Calculated properties

1. amorphous Ga-Zn-O with Ga:Zn = 2:1, O atom (bonded to 2 Ga and 2 Zn; 2.12 Å from the defect) at interstitial H (charge +1; as a hydroxyl; nearest metals Zn at 2.4 Å, Ga at 2.4 Å, Ga at 2.5 Å, Zn at 2.6 Å and Ga at 2.7 Å): HSE06 on r2SCAN geometries (remark: such values missed their lab check; a learned potential made the glass) oxygen-17 quadrupolar coupling C_Q -3.43 MHz
2. CF4/Si(111):Cl, with each top-layer Si bonded to a single Cl, molecular adsorption, coverage 0.87 nm⁻²: r2SCAN+rVV10 Bader net charge on the adsorbed molecule or its fragments -0.01 e, change in vacuum level on adsorption -0.01 eV
3. amorphous In-Ga-Zn-O (In:Ga:Zn = 1:3:6), O atom (neighbours Ga at 1.81 Å (which has 4 O), Zn at 1.90 Å (4 O), Zn at 1.97 Å (4 O); 2.46 Å from the defect) at an O vacancy (charge 0; the missing O was bonded to 2 Ga and 2 Zn; nearest metals Ga at 1.5 Å, Zn at 1.6 Å, Zn at 2.3 Å, Ga at 2.7 Å and Ga at 3.5 Å): LAK on r2SCAN geometries (remark: such values missed their lab check; a learned potential made the glass) oxygen-17 quadrupolar coupling C_Q 4.55 MHz, electric-field-gradient (EFG) asymmetry η 0.74
4. cyclo[CH(SiCl3)CHCHCHCH] adsorbed on Si-terminated HfSi(210) (axes b < c < a): rev-vdW-DF2 (remark: this method missed its lab check on binding energies) harmonic ΔG_ads at 200 °C, 10 Pa 0.18 eV, harmonic ΔG_ads at 300 °C, 10 Pa 0.46 eV, harmonic ΔG_ads at 400 °C, 10 Pa 0.73 eV
5. clean (111) surface of Pt, reaction MoO2Cl2 → MoO2Cl* + Cl* (dissociative adsorption), in-plane supercell area 1.07 nm²: RPBE//r2SCAN+rVV10 (remark: r2SCAN+rVV10 missed its lab check on barriers; a higher saddle may lie on the way; a lower path may exist; its electronic state is in doubt; the saddle covers only a later part of the step; the saddle covers only part of the step; the saddle may be that of another motion) ΔE‡_rev 0.00 eV
6. fifth transition state in the aqueous cleavage of the Si-N bond of Si(NH2)2(OH)-NHSiH3 (a cluster model of silicon nitride) by acid hydrolysis with H3O⁺, 4 further explicit waters, etchant at 1 mol/L, associative path; at this point: 3 H transfers: B3LYP-D4/C-PCM d(Si–N) for the bond to the leaving group 1.854 Å, magnitude of the imaginary frequency ν‡ 713 cm⁻¹
7. BF3 on Ir(100): rev-vdW-DF2 d(F–B) in the adsorbate 1.32 Å
8. InGaZnO4 (space group R3m) doped with 1.4×10²¹ cm⁻³ As on 11.1% of the Zn sites, crystal with Ga layers and Zn layers kept apart, neutral dopants (q = 0) in a periodic array, cell vectors fixed at the undoped r2SCAN lattice, site symmetry 1, no spin-orbit interaction: r2SCAN (remark: not checked against measurements; another form is close in energy, and other methods may prefer it) Fermi energy measured from the bottom of the conduction band 1.080 eV
9. ZnF2(110) facet, reaction Zn* + F* + iPrOH(g) → Zn(OiPr)* + HF(g) at a top Zn atom (originally bonded to 5 F), 1.65 nm² slab cell: ωB97M-V//r2SCAN+rVV10 (remark: not checked against measurements) reaction energy of ligand uptake -0.33 eV
10. Si0.5Ge0.5(100)-(2×1), with one H on each dimer atom, etch step (*Ge)2(*SiH)Ge• + FNO(g) → (*Ge)2(*SiH)GeF + NO(g) (the dangling bond taking F from FNO), 1.22 nm² cell: HSE06-D3(BJ)//r2SCAN+rVV10 with a ωB97M-V cluster correction (remark: not checked against measurements; one random arrangement of the alloy) ΔE (separated reactants → adsorbed products) -2.37 eV
11. fluorinated wurtzite ZnO(10-10) slab, 11.9 F per nm², O atom (bonded to C, and to Zn of the surface) of intact adsorbed HCOOH, coverage = 0.75/nm2: r2SCAN+rVV10 (remark: the surface is metastable, as it has a lower form; at best metastable, as a reacted form is lower) bond length d(O-C) 1.23 Å, distance from adsorbate O to the bonded surface Zn atom 2.11 Å, height h above the top non-H atom of the adsorbate-free slab -0.3 Å
12. Tl-substituted Si3Ge (P-4m2, 4.17% of the Si sublattice, dopant concentration 1.5×10²¹ cm⁻³), chemically ordered alloy, neutral supercell dopants, site coordinated by 2 Si + 2 Ge, host r2SCAN lattice constants, mm2 site symmetry, SOC neglected: r2SCAN (remark: not checked against measurements; another form is close in energy, and other methods may prefer it) energy shift upon doping of the lowest component of the split valence band maximum -0.904 eV, share of the valence-band-edge spectral weight in the lowest split level 7 %, doping-induced shift of the second-lowest VBM-derived level -0.794 eV, second-lowest-sublevel spectral weight of the split valence band edge E_v 9 %, doping-induced shift of the third-lowest level into which the valence band edge splits 0.296 eV, spectral weight of the third-lowest split valence-band-edge level 41 %
13. cubic ordered In0.25Al0.75P (P-43m), germanium substituting for phosphorus (GeP), ordered phase of the alloy: r2SCAN with HSE06 band edges (remark: such peaks were too low in GaN; this method missed its lab check on levels) luminescence peak if a centre of charge 0 captures an electron radiatively 1.28 eV
14. the gas-phase reaction Ti(C6H6)2 → Ti(C6H6) + C6H6: a collision-limit estimate on CCSD(T)//PBE0-D3(BJ) with Lindemann falloff (remark: not checked against measurements; the program warned about an electronic state; a ground state's spin is unsure; the products need a change of spin) log10 of the upper-bound first-order rate constant (s⁻¹) at 300 °C under 100 Pa of N2 -12.1
15. β-Ga2O3 (010) surface without adsorbates, C atom (bonded to 3 H and N; one of 8 alike) of intact adsorbed Hf(NMe2)4, coverage = 0.73/nm2: r2SCAN ΔSCF on r2SCAN+rVV10 geometries (remark: its lab check passed, but had no case like this; the surface is metastable, as it has a lower form; partly dissociated, with a bond stretched by over 18%; a bond of the surface opens) E_B(C 1s) (adsorbate-free surface E_vac = 0, calibrated to one experimental line) 291.41 eV
16. the reaction Ti(CH3)2Cp2* → Ti(cyclo[CCHCHCHCH])(CH3)2(Cp)* + H* on Si-terminated C54-TiSi2(111) precovered with 13.2 H per nm², 1.82 nm² cell: harmonic transition-state theory on RPBE//rev-vdW-DF2 (remark: the layer has a lower arrangement that the search missed; the surface itself rearranges; counts from the reactant's rearranged layer; the top may be too high, as its layer is in a higher form than the reactant's; the search may have missed a lower arrangement of the layer; may include a further rebuilding of the surface; may be too fast, as any rise to the separated fragments isn't counted) log10 γ (reaction probability per gas-phase collision with the surface, no blocking by the layer, 300 °C) -26.1
17. ZB GaAs, nitrogen-silicon pair (NAs–SiGa), charge 0, spin 1/2, about Cs symmetry, nucleus: Si with 1 N at 1.83 Å and 3 As at 2.45 to 2.46 Å, part of the defect and with the most spin: DD-PBE0 on HSE06 geometries (remark: this charge is never the stable one; probably depends on the cell's size; the isotropic part lacks core polarization) isotropic part of the ²⁹Si hyperfine tensor -298 MHz, ²⁹Si anisotropic HFCC A_aniso (A∥ = A_iso + 2A_aniso) -1.76 MHz
18. amorphous Ga-Zn-O with Ga:Zn = 1:1, O atom (bonded to 2 Ga and 1 Zn; 3.71 Å from the defect) at an O vacancy holding one H (charge -1; as H on metal; the missing O was bonded to 2 Ga and 1 Zn; nearest metals Ga at 1.2 Å, Ga at 1.7 Å, Zn at 2.7 Å, Ga at 3.5 Å and Zn at 3.6 Å): r2SCAN (remark: not checked against measurements; a learned potential made the glass; metals trap two of the electrons; without the cell's charged background, about 0.2 eV higher per unit of positive charge; with the core hole its sign may differ) O 1s binding energy shift without final-state effects, relative to the O average in the defect-free film -0.11 eV, defect-induced initial-state shift in the O 1s binding energy of the same atom 0.17 eV
19. entrance-channel complex of the gas-phase RhCl(CO) + Cl2 → RhCl3(CO) oxidative addition, triplet electronic state: r2SCAN-D4//ωB97X-D3(BJ) (remark: not checked against measurements) H(298 K) − ΣH(free reactants, 298 K) -44.6 kJ mol⁻¹
20. amorphous In-Zn-O with In:Zn = 1:2, O atom (bonded to 1 In and 3 Zn; 3.18 Å from the defect) at an O vacancy holding two H (charge 0; as two H on metals; the missing O was bonded to 2 In and 2 Zn; nearest metals Zn at 1.9 Å, In at 2.4 Å, Zn at 2.6 Å, In at 2.8 Å and Zn at 3.0 Å): HSE06 on r2SCAN geometries (remark: such values missed their lab check; a learned potential made the glass) oxygen-17 quadrupolar coupling C_Q -2.53 MHz
21. amorphous In-Ga oxide (In:Ga = 2:1), O atom (bonded to 2 In and 1 Ga at 1.86 to 2.17 Å), defect-free, quenched sample 3: LAK on r2SCAN geometries (remark: such values missed their lab check; a learned potential made the glass) oxygen-17 quadrupolar coupling C_Q -4.20 MHz
22. gaseous ReO, name: rhenium monoxide: binary-encounter-Bethe (BEB) theory on G0W0 levels//ωB97X-D3(BJ) (remark: not checked against measurements; a ground state's spin is unsure; lacks the spin-orbit correction) Maxwellian electron-impact ionization rate coefficient at T_e = 2 eV 5.7e-16 m³/s, Maxwellian electron-impact ionization rate coefficient at T_e = 3 eV 3.4e-15 m³/s, Maxwellian electron-impact ionization rate coefficient at T_e = 5 eV 1.7e-14 m³/s, Maxwellian electron-impact ionization rate coefficient at T_e = 10 eV 6.8e-14 m³/s
23. amorphous In-Ga-Zn oxide (In:Ga:Zn = 1:1:2), O atom (bonded to 2 Ga and 1 Zn; 3.18 Å from the defect) at an O vacancy (charge +2; the missing O was bonded to 4 Zn; nearest metals Zn at 2.2 Å, Zn at 2.5 Å, Zn at 2.6 Å, Ga at 3.3 Å and Ga at 3.6 Å): r2SCAN (remark: not checked against measurements; a learned potential made the glass; without the cell's charged background, about 0.2 eV higher per unit of positive charge; with the core hole its sign may differ) O 1s binding energy shift without final-state effects, relative to the O average in the defect-free film 0.74 eV, defect-induced initial-state shift in the O 1s binding energy of the same atom 0.18 eV
24. NH2/NH-terminated β-Si3N4(10-10) (4.5 NH2/nm², 4.5 NH/nm²), etch step (*N)SiF3 + HF(g) → *NH + SiF4(g) (HF breaking the last Si-N back bond, with a neighbouring group of the surface as the proton's relay; once the site has reacted with 2 HF; the site also has a dative bond to *NH2), A_cell = 1.32 nm²: transition-state theory on HSE06-D3(BJ)//r2SCAN+rVV10 with a ωB97M-V cluster correction (remark: r2SCAN+rVV10 missed its lab check on barriers) decadic logarithm of the barrier-crossing frequency per vacant site in s⁻¹ from the gas at 1 Torr and 250 °C -2.6, decadic logarithm of the barrier-crossing frequency per vacant site in s⁻¹ from the gas at 1 Torr and 600 °C 0.7, log10 k (k in s⁻¹, reaction from the adsorbed state, 25 °C) -11.3, log10 k (k in s⁻¹, reaction from the adsorbed state, 250 °C) 0.3, log10 k (k in s⁻¹, reaction from the adsorbed state, 600 °C) 6.5